1. Ac2S2Te (P-3m1): TASK hole effective mass (harmonic mean over directions) 0.608 m0
2. In3BN4 (P63mc), C substituting for N (site 1 of 2), 1 in 16: r2SCAN+SOC (remark: doubtful: it includes the strain energy of another functional's geometry) ΔE_sub 2.92 eV
3. Cu4Ni (I4/m): LDA electronic DOS in a window of about ±0.4 eV centered on the Fermi energy 0.491 states/eV per atom
4. InLuN5Sc2Y (C2, #5): r²SCAN formation enthalpy -1.67 eV/atom
5. CdGa2Se2Te2 (P1, #1), Pb(Ga) (site 1 of 2), Pb doping level: 10%: r²SCAN net μ_spin per cell 1 μB, largest single-site spin moment (m_max) 0.144 μB
6. Ag2CdGeS4 (Pmn2_1, #31), Br(S) (site 2 of 3), sublattice concentration 1/16: r²SCAN lattice parameter a 7.769 angstrom, unit-cell edge length b 7.103 angstrom, unit-cell edge length c 6.789 angstrom, average distance from the dopant site to its 4 nearest neighbors 2.809 angstrom, volume change per atom 1.850 %
7. BiPd4Pt, (010)-oriented slab, film thickness ~8 Å, plane indexed on the ordered lattice: HSE06 work function 4.77 eV
8. Mo2Nb3W(010) surface (Cm, #8), t_film = 6.4 Å: HSE06 (remark: doubtful: it includes the strain energy of another functional's geometry) surface energy per unit area 3.41 J/m2